DFT results

r²SCAN gives half-Heusler ZrIrAs in F-43m a magnetization M of 0.00 Bohr magnetons per atom.